Q: What does r²SCAN, from the Fermi surface give for ZrCo2Si2 in P4/nmm?
A: The average Drude plasma frequency is 3.58 eV.

Q: What does r²SCAN, from the Fermi surface give for orthorhombic NiRu₂Al₃ in Pmma?
A: The average Drude plasma frequency is 4.46 eV.